First-principles data

[r2SCAN+rVV10] Si(100)-(2×1) surface with every surface dimer terminated by one H per atom, etch step (*Si)SiF3 + HCl(g) → *SiH + SiClF3(g) (HCl breaking the last Si-Si back bond; once the site has reacted with 2 HF), 1.18 nm² surface cell: zero-point correction to the adsorption energy before reaction = 0.03 eV
[r2SCAN+rVV10] fluorinated β-Ga2O3(010), with 11.6 F per nm², ligand transfer F* + SiBr4 → Br* + SiFBr3, which hands Br to a top Ga atom (originally bonded to 3 F and 2 O), 1.37 nm² cell (remark: the surface is metastable, as it has a lower form): zero-point correction to the adsorption energy before reaction = 0.02 eV, zero-point correction to the reaction energy (from the separated reactants to the separated products) = 0.01 eV